DFT results

* GaNiFe₂ inverse Heusler alloy, on the lattice of Fe2NiSi: PBEsol lowest optical phonon at the zone centre (negative if imaginary) 238.5 cm⁻¹
* strontium disilicide (SrSi₂) (P6₃mc): SOGGA bulk modulus 63 GPa; vs experiment: SrSi2 (SrSi2 type, P4332): bulk modulus = 50.3 GPa
* PbTa₂ (I4/mmm): optB88-vdW bulk modulus 140 GPa
* CdPb₄S₅ (R3̄m): PET-MAD-S 1.6 (machine-learned potential) bulk modulus 60 GPa